We ran DFT (r2SCAN) on a Si dangling bond (backed by two O and one Si) near the interface of SiO2 on Si0.75Ge0.25(110) strained to Si (1.4 Å into the amorphous SiO2 from interface 1, total charge 0, reaction: Si• + HCl → Si-Cl + H) (remark: one path at one site in one model; only H's modes are counted, with one too many at the saddle; not checked against measurements) and found that its zero-point energy contribution to the forward reaction barrier for hydrogen (¹H) is -0.134 eV, its zero-point correction to the forward migration or reaction barrier for ²H is -0.095 eV, its ΔZPE of the reverse barrier with hydrogen is 0.034 eV, its zero-point contribution to the barrier of the back reaction with deuterium is 0.024 eV, its reaction-energy shift from zero-point motion for ¹H is -0.168 eV and its difference in zero-point energy between products and reactants, with deuterium is -0.119 eV. We ran one-shot HSE06 on r2SCAN+rVV10 orbitals and geometries on a freestanding Hf0.5Zr0.5O2 membrane with (111) faces and 5 cation layers, derived from the polar oIII polymorph (Pca2_1) (polar axis c, Hf and Zr in alternate planes, at +3% biaxial strain, with 1 × (OH⁻ added on the positive face and H⁺ added on the negative face) per 48 Å² cell) (remark: not checked against measurements; sensitive to the arrangement of H; the k-mesh can miss a band edge) and found that its electron affinity of the P+ face measured from the bulk E_C is 2.17 eV and its electron affinity E_vac − E_C (bulk E_C, surface with negative bound polarization charge) is 1.24 eV. When an adlayer of chd on Ru(10-11) (1.59 nm² cell, chd: 1,3-cyclohexadiene) is calculated with rev-vdW-DF2 (remark: not checked against measurements; lies above a mixture of thinner and denser layers in rev-vdW-DF2), the mean adsorption energy (per adsorbate, negative for favorable adsorption) at a surface density of 3.2 nm⁻² is -2.02 eV. We ran PBEsol (partly with r2SCAN force constants) + T-matrix and Boltzmann transport on a B_C center in cubic diamond (C) (neutral, 1 unpaired electron, 1e20 defects/cm³) (remark: the same calculation in r2SCAN missed its lab check; leaves out scattering by the defect's spin or reorientation; the change in the bonds probably reaches beyond the atoms calculated; rough, as its electronic state depends on the k-points; the force constants are rough; sensitive to a small gap between the defect's levels) and found that its k_L (T = 200 K) is 2350 W/mK, its k_L (T = 400 K) is 940 W/mK and its k_L (T = 600 K) is 671 W/mK. We ran detailed balance with unit sticking on RPBE//rev-vdW-DF2 on CH3NNH(ads) on Pt(111) (remark: the same calculation in rev-vdW-DF2 missed its lab check on binding energies) and found that its lg(k_des/s⁻¹) at T = 200 °C is 11.6, its lg(k_des/s⁻¹) at T = 300 °C is 12.6 and its lg(k_des/s⁻¹) at T = 400 °C is 13.2. We ran r2SCAN with HSE06 band edges on a Fe_i center in cubic AlP (with the pure elements as reservoirs) (remark: a lower state may be missing; not checked against measurements) and found that its defect formation energy at mid-gap is 1.78 eV and its stable charge state q at midgap E_F is 1 e. When Al self-diffusion along the Σ5 (210)[001] symmetric tilt grain boundary in fcc Al is calculated with DFT (r2SCAN) (remark: this method missed its lab check; may depend on the cell's width), the Al self-interstitial migration energy along [1-20] is 0.69 eV. We ran r2SCAN+rVV10 on a gain peak (mostly the umbrella of CH3 bonded to C) in the infrared difference spectrum (after less before, reacting groups only, field normal to the surface, 20 cm-1 line width) of the step Hf(NEtMe)4 → Hf(NEtMe)3* + NEtMe* on bare α-quartz SiO2(0001), closed by siloxane bridges (1.4 nm² cell) (remark: such values missed their lab check in r2SCAN+rVV10; the product may have lower forms) and found that its harmonic frequency is 1380 cm⁻¹. We ran r2SCAN+rVV10 on the band of the N-H stretch of weakly hydrogen-bonded NH bonded to Mo and Si (one mode per cell) at the reacting site after the step N-H* + MoO2Cl2 → N-MoO2Cl* + HCl on Si(100)-(2×1), with one NH2 and one H on each dimer, and every NH2 on the same side of the row (1.2 nm² cell) (remark: the product may have lower forms) and found that its harmonic frequency is 3205 cm⁻¹ and its harmonic band position after H → D exchange is 2344 cm⁻¹. When TaF5(CO) → TaF4(CO) + F (gas phase) is calculated with B2GP-PLYP-D3(BJ)//ωB97X-D3(BJ) (remark: not checked against measurements), the 0 K bond dissociation energy is 6.02 eV. When V_O defect in amorphous InGaZnO4 with a low density of 5.24 g/cm³ (168-atom sample no. 4) is calculated with DD-PBE0 (remark: a learned potential made the glass; not checked against measurements), the E_m (long-range, from the deepest site), q = +2 is 1.96 eV. We ran transition-state theory on ωB97M(2)//PBE0-D3(BJ) on the gas-phase reaction Sn(NMe2)4 → SnH(NMe2)3 + MeN=CH2 (remark: not checked against measurements) and found that its log10 of the high-pressure-limit rate constant in s⁻¹ at 200 °C is -12.2, its log10 of the high-pressure-limit rate constant in s⁻¹ at 300 °C is -7.6 and its log10 of the high-pressure-limit rate constant in s⁻¹ at 400 °C is -4.3. When thermal atomic layer deposition of molybdenum on Mo(110) from Mo(ethylbenzene)2 with O2 as the co-reactant (doses: 10 Pa for 2 s then 100 Pa for 10 s, with 5 s purges, PhEt: ethylbenzene) is calculated with a mean-field microkinetic model on r2SCAN+rVV10//rev-vdW-DF2 (worse than guessing on published processes) (remark: this model missed its lab check; the model has no sink for the precursor's carbon, so any that stays limits growth; saturation is unsure, as dense layers rebuild the surface; no growth of Mo, with solid MoO2 favoured; that may be false, as this functional puts deposition too far uphill; the lack of growth may be false, as a ligand can't leave in the model), the net growth per cycle (GPC) of Mo at 200 °C is 0.00 atoms/nm² and the net growth per cycle (GPC) of Mo at 300 °C is 0.00 atoms/nm². We ran DFT (r2SCAN) on a Ti_Ga center in GaN (charge +1) (remark: such values missed their lab check) and found that its N 1s ΔBE (initial state, defective minus perfect crystal, 4-atom average at 1.9 Å from the defect center) is 0.57 eV and its initial-state N 1s core-level binding energy shift relative to the pristine crystal for an atom 3.2 Å from the defect center is 0.44 eV. We ran optB88-vdW//rev-vdW-DF2 on the reaction chain-C6* → CCCC* + C2* on Si-terminated NbSi2(10-12) (chain-C6: a chain of bare carbon atoms) (remark: the same calculation in rev-vdW-DF2 missed its lab check) and found that its forward activation barrier from the adsorbed reactant is 0.97 eV. When a N_i center in baddeleyite (ZrO2) (charge +1, C1 symmetry) is calculated with DFT (r2SCAN), the average distance between the defect N atom and 2 neighboring O atoms is 1.479 Å and the total magnetic moment (spin contribution) is 0 μB. We ran optB88-vdW//r2SCAN+rVV10 on the reaction Hf(NMe2)4 → Hf(NMe2)3* + NMe2* (Hf(NMe2)4 = tetrakis(dimethylamido)hafnium) at a full inhibitor layer of acetylacetone (enol) (bound by Hacac → C5H7O2* + ½ H2; 2.7 per nm²) on bare (110) face of tungsten (1.48 nm² cell) (remark: not checked against measurements; the inhibitors move aside, over an unknown barrier) and found that its adsorbed-product state energy with respect to the isolated reactants is -0.22 eV. We ran RPBE ΔSCF on r2SCAN+rVV10 geometries on a C atom (in C2H6Al; bonded to 3 H and Al) of reacted AlMe3 (split into C2H6Al (on Ni and Si) and CH3 (on Si)) on bare (010) surface of NiSi (space group Pnma, b < a and b < c) (coverage 0.89 per nm²) (remark: its lab check passed, but had no case like this; the thin slab distorts; the surface is metastable, as it has a lower form; other products may be lower) and found that its BE(C 1s) relative to the Fermi edge with single-line experimental calibration is 283.36 eV. When interstitial O in Ta (Im-3m) (most stable site, O next to 6 Ta, O taken from O2 gas) is calculated with PBEsol on rescaled r2SCAN geometries (remark: the same calculation in r2SCAN missed its lab check on heats of solution), the solution energy E_sol excluding zero-point energy is -3.80 eV and the E_sol incl. r2SCAN ZPE is -3.77 eV. We ran rev-vdW-DF2 on r2SCAN+rVV10 geometries on one CO molecule in hydrogenated amorphous silicon nitride (SiN:H) with 20% H (modelled as Si44N62H26) (at one cell's bottleneck, centred 1.47 Å from the nearest atom of the undisturbed glass, closest contact C to H 1.99 Å) (remark: not checked against measurements; the glass is a bond-switching model; for the intact gas, which may also react with the glass; what the saddle joins is unconfirmed) and found that its gas permeation barrier, taken as the maximum insertion energy along the easiest path through the glass with respect to the free gas is 3.16 eV and its diffusion activation energy E_D (maximum along the most favourable pathway through the glass, measured from the most stable site) is 2.85 eV. We ran transition-state theory with Eckart tunneling on PBE0-D3(BJ)//ωB97X-D3(BJ) on the gas-phase reaction HfCp2Cl2 + C6H5OH → Hf(OC6H5)Cp2Cl + HCl (second reactant: a molecular model of a phenolic hydroxyl; surface modeled: an oxidised carbon mask, or a resist) (remark: not checked against measurements) and found that its log₁₀ of the second-order rate constant (cm³ molecule⁻¹ s⁻¹) in the infinite-pressure limit at 100 °C is -19.7, its log₁₀ of the second-order rate constant (cm³ molecule⁻¹ s⁻¹) in the infinite-pressure limit at 200 °C is -19.1, its log₁₀ of the second-order rate constant (cm³ molecule⁻¹ s⁻¹) in the infinite-pressure limit at 300 °C is -18.7 and its log₁₀ of the second-order rate constant (cm³ molecule⁻¹ s⁻¹) in the infinite-pressure limit at 400 °C is -18.4. We ran HSE06-D3(BJ)//r2SCAN+rVV10 on the reaction N-H* + Ru(tmm)(CO)3 → N-Ru(CO)3(tmm·H)* (Ru(tmm)(CO)3 = tricarbonyl(trimethylenemethane)ruthenium) at a full inhibitor layer of methanesulfonic acid (bound by MeSO3H + NH2* → CH3SO3* + NH3; 3.4 per nm²), less one molecule per cell, on amorphous Si3N4 surface with 4.3 NH2 nm⁻² and 4.3 NH nm⁻² (1.16 nm² cell) (remark: not checked against measurements; its edge-sharing tetrahedra may be unusually reactive; one patch of a glass that a learned potential made; the slab has a lower form) and found that its saddle-point energy relative to the isolated reactants is 1.31 eV, its energy barrier with respect to the adsorbed state is 2.02 eV, its change in transition-state energy on inhibition, inhibited minus uninhibited, most favourable site on each surface is 0.96 eV and its adsorbed-product state energy with respect to the isolated reactants is 0.69 eV. When Mg_3 cluster on the clean distorted cubic TaN(100) surface (lowest form found, unreacted with the surface) is calculated with RPBE (remark: the same calculation in r2SCAN+rVV10 missed its lab check; a soft, vacancy-free slab, unlike the real crystal), the binding energy per atom relative to isolated adatoms (positive = bound) is 0.37 eV, the energy cost of splitting off one atom as an isolated adatom is 0.60 eV, the formation energy per atom relative to the bulk metal is 0.28 eV and the E_b = (E_slab + n E_atom − E_cluster/slab)/n is 1.05 eV. When the bcc Nb(110) / bcc Mo(110) junction (listed from the bottom up, strained by up to 2.4%, close-packed rows parallel) is calculated with LAK + Landauer transport (remark: the same calculation in r2SCAN missed its lab check; an idealized interface), the area-normalized resistance is 0.865 fΩ m², the average probability that an electron coming from the lower Nb is reflected is 65.0 %, the electron reflection coefficient R (mean), top Mo side incidence is 42.5 % and the Landauer conductance per unit area is 0.6215 ×10¹⁵ S/m². When interstitial Pb in amorphous SiO2 (charge +2, mean over cells' lowest sites) is calculated with DFT (r2SCAN) (remark: this method missed its lab check; a learned potential made the glass), the NN distance around Pb is 2.53 Å. When the reaction CoCl(CO)2(g) + e⁻ → CoCl(CO)⁺(g) + CO(g) + 2e⁻ is calculated with B2GP-PLYP-D3(BJ)//ωB97X-D3(BJ) (remark: not checked against measurements), the thermodynamic energy threshold E_thr at 0 K is 10.16 eV. When interstitial hydrogen in amorphous indium gallium zinc oxide (In:Ga:Zn = 1:4:1) (174-atom sample no. 6) is calculated with r2SCAN + transition-state theory (remark: a learned potential made the glass; the activation energy is too high, to judge by measurements), the log D (base 10, D in cm²/s) at 100 °C with E_F pinned at the CBM and trapping in the -1 charge state is -20.5, the log D (base 10, D in cm²/s) at 200 °C with E_F pinned at the CBM and trapping in the -1 charge state is -16.3, the log D (base 10, D in cm²/s) at 300 °C with E_F pinned at the CBM and trapping in the -1 charge state is -13.6 and the log D (base 10, D in cm²/s) at 400 °C with E_F pinned at the CBM and trapping in the -1 charge state is -11.7. When H2 adsorbed on a full inhibitor layer of ethanol (bound by EtOH → C2H5O* + ½ H2; 4.7 per nm²) on bare (111) face of copper (1.48 nm² cell) is calculated with transition-state theory on rev-vdW-DF2//r2SCAN+rVV10 (remark: r2SCAN+rVV10 missed its lab check on layers' densities and losses), the log10 k_des (k_des in s⁻¹) for desorption of the intact molecule at 150 °C is 12.5, the log10 k_des (k_des in s⁻¹) for desorption of the intact molecule at 250 °C is 12.4, the log10 k_des (k_des in s⁻¹) for desorption of the intact molecule at 350 °C is 12.3 and the log10 k_des (k_des in s⁻¹) for desorption of the intact molecule at 450 °C is 12.2. We ran DFT (LDA) on wurtzite GaN with 16.7% B on the cation sublattice ((0001) film at +3% biaxial strain, one quasi-random Ga40B8N48 cell) (remark: not checked against measurements) and found that its ε_11^S (static, ⊥ c) is 11.21 and its κ_33 (static, fixed strain) is 11.25. We ran LAK on r2SCAN geometries on an O atom (neighbours Zn at 1.89 Å (which has 4 O), Zn at 2.07 Å (5 O), In at 2.10 Å (6 O), In at 2.42 Å (6 O); 2.61 Å from the defect) at interstitial H (charge -1; as H on metal; nearest metals Zn at 1.6 Å, Zn at 1.9 Å, In at 2.9 Å, Zn at 3.0 Å and Zn at 3.0 Å) in amorphous In-Zn oxide (In:Zn = 1:3) (remark: such values missed their lab check; a learned potential made the glass; usually not the lowest form at this charge) and found that its ¹⁷O quadrupole coupling constant (C_Q) is 2.31 MHz and its asymmetry parameter of the nuclear quadrupole interaction is 0.36. We ran ωB97M-V/C-PCM//B3LYP-D4 on the attack of aqueous HF, accompanied by HCl, that breaks the Si–Si bond of the Si cluster model Si(SiH3)2(OH)-SiH3 (3 further explicit waters, etchant at 1 mol/L, its parts already together, an alternative to the lowest path found, direct path with no adduct) (remark: this method missed its lab check) and found that its largest free energy barrier at 25 °C measured from the reactants or any preceding minimum is 140.8 kJ mol⁻¹. We ran DFT (r2SCAN) on an O vacancy (charge +1; the missing O was bonded to 1 In and 2 Ga; nearest metals In at 1.9 Å, Ga at 1.9 Å, Ga at 2.3 Å, Ga at 3.1 Å and Ga at 3.7 Å) in indium gallium oxide (amorphous, 1 In per 2 Ga) (remark: not checked against measurements; a learned potential made the glass; this form is never the stable one in HSE06) and found that its In, Ga and H hyperfine-induced ESR width (SD of the full spectrum about its centre) is 233.5 mT, its standard deviation of the full EPR spectrum due to In, Ga and H hyperfine splittings excluding the largest-contributing nucleus is 39.4 mT and its spin PR (fraction of the ~180-atom supercell) is 0.051.